With DFT-LDA, we obtain for OsSi₂ (P4/mmm, no. 123) (remark: without LO-TO splitting) a highest optical phonon frequency at Γ of 581 cm-1.
Calculations on InGa4As2P3 (R3m) with DFT (PBEsol) (remark: without LO-TO splitting) yield a highest optical phonon frequency at Γ of 371 cm-1.
With DFT (PBEsol), we obtain for Pt2CuAl (Fm-3m) (remark: without LO-TO splitting) a highest optical phonon frequency at Γ of 282 cm-1.
Calculations on RaCd₂Sb₂ (P3̄m1, no. 164) (at 4 GPa) with DFT (r2SCAN) (remark: without LO-TO splitting) yield a highest optical phonon frequency at Γ of 152 cm-1.
With hybrid DFT (HSE06), we obtain for L10 FePt (P4/mmm, no. 123) (+2% uniaxial strain along [100]) (remark: without LO-TO splitting) a highest optical phonon frequency at Γ of 237 cm-1.
With MACE-MPA-0 (machine-learned potential), we obtain for ordered InP₀.₈Sb₀.₂ (Imm2, no. 44) (-3.6% biaxial strain in the (100) plane, other dimensions held) (remark: without LO-TO splitting) a highest optical phonon frequency at Γ of 356 cm-1.
With GFN1-xTB (tight binding), we obtain for β-Cu2HgI4 (I-42m) (+3% uniaxial strain along [001], other dimensions held) (remark: without LO-TO splitting) a highest optical phonon frequency at Γ of 178 cm-1.
Calculations on SrPbF₆ (R3̄m, no. 166) with DFT (PBEsol) (remark: without LO-TO splitting) yield a highest optical phonon frequency at Γ of 533 cm-1.
Calculations on HfAlC₂ (P4/mmm, no. 123) (-2.4% uniaxial strain along [001]) with PET-MAD-S 1.6 (machine-learned potential) (remark: without LO-TO splitting) yield a highest optical phonon frequency at Γ of 788 cm-1.
Calculations on Ti₃Sn (Pm3̄m, no. 221) with hybrid DFT (HSE06) (remark: without LO-TO splitting) yield a highest optical phonon frequency at Γ of 259 cm-1.
Calculations on NiCu₃In₂ (P3̄m1, no. 164) (-1.2% biaxial strain in the (10-10) plane) with MACE-MPA-0 (machine-learned potential) (remark: without LO-TO splitting) yield a highest optical phonon frequency at Γ of 194 cm-1.
With DFT (PBEsol), we obtain for BaMgRh₂N₂ (P4/mmm, no. 123) (remark: without LO-TO splitting) a highest optical phonon frequency at Γ of 839 cm-1.
Calculations on MnFe₂ZnN (P4/mmm, no. 123) with hybrid DFT (HSE06) (remark: without LO-TO splitting) yield a highest optical phonon frequency at Γ of 709 cm-1.
Calculations on WMo₂S₅Te (P3m1, no. 156) (+0.5% biaxial strain in the (0001) plane) with GFN1-xTB (tight binding) (remark: doubtful: it relaxed to a cell whose proportions differ from the given one's by over 8%; without LO-TO splitting) yield a highest optical phonon frequency at Γ of 442 cm-1.
Calculations on YRu₂AlSi (I4mm, no. 107) with MACE-MPA-0 (machine-learned potential) (remark: without LO-TO splitting) yield a highest optical phonon frequency at Γ of 357 cm-1.
With r²SCAN+D3(BJ), we obtain for HfTa₂Pt₂S₁₀ (C2/m, no. 12) (+1.5% biaxial strain in the (100) plane) (remark: without LO-TO splitting) a highest optical phonon frequency at Γ of 374 cm-1.
Calculations on GeSiC (P3m1, no. 156) (-2% uniaxial strain along [0001]) with DFT (r2SCAN) (remark: without LO-TO splitting) yield a highest optical phonon frequency at Γ of 765 cm-1.
With MACE-MPA-0 (machine-learned potential), we obtain for ordered Sr₂Zn₀.₅Cd₀.₅Bi₂ (Cm, no. 8) (+3.6% biaxial strain in the (001) plane) (remark: without LO-TO splitting) a highest optical phonon frequency at Γ of 128 cm-1.
With DFT (r2SCAN), we obtain for BSi₂Bi (I4̄2d, no. 122) (remark: without LO-TO splitting) a highest optical phonon frequency at Γ of 671 cm-1.
With PET-OMAD-S (machine-learned potential), we obtain for CuInPbTe₃Se (P1, no. 1) (on the lattice of CuInSnTe3Se) (remark: without LO-TO splitting) a highest optical phonon frequency at Γ of 204 cm-1.
Calculations on Pt₃Al (Pm3̄m, no. 221) (-0.8% biaxial strain in the (110) plane) with HISS+SOC (remark: without LO-TO splitting) yield a highest optical phonon frequency at Γ of 233 cm-1.
Calculations on ordered Na₀.₅Li₀.₅AuF₄ (C2/m, no. 12) (+3.6% biaxial strain in the (001) plane, other dimensions held) with SevenNet-0 (machine-learned potential) (remark: without LO-TO splitting) yield a highest optical phonon frequency at Γ of 547 cm-1.
Calculations on LiMoOsIn (F4̄3m, no. 216) with WC (remark: without LO-TO splitting) yield a highest optical phonon frequency at Γ of 441 cm-1.
With SevenNet-0 (machine-learned potential), we obtain for LaYIr4 (F-43m) (remark: without LO-TO splitting) a highest optical phonon frequency at Γ of 155 cm-1.